DFT results

Crystal; Symmetry; Theory; Result
PdAs; P-3m1; r2SCAN meta-GGA; "theoretical density 7.83 g cm⁻³; ΔE vs. competing phases 128 meV/atom; energy of cohesion 3.72 eV atom⁻¹; density of states at the Fermi energy 0.44 per eV per atom"
W2GaC; P63/mmc; r2SCAN meta-GGA; volume 13.2 Å3/atom